| Crystal | Case | Method | Remark | Result |
|---|---|---|---|---|
| bare (111)-oriented copper surface | Cl atom (in ClO2W; bonded to W) of reacted WO2Cl2 (split into ClO2W (on Cu) and Cl (on Cu)), 1.14 nm⁻² coverage | r2SCAN+rVV10 | other products may be lower | r(Cl-W) 2.25 Å; vertical distance above the highest heavy atom of the adsorbate-free surface 3.7 Å |
| bare (0001)-oriented cobalt surface | Cl atom (bonded to W, and to Co of the surface) of intact adsorbed WCl5, 1.19 nm⁻² coverage | r2SCAN+rVV10 | - | r(Cl-W) 2.39 Å; interatomic distance of the Cl-Co bond (adsorbate to substrate) 2.32 Å; vertical distance above the highest heavy atom of the adsorbate-free surface 2.4 Å |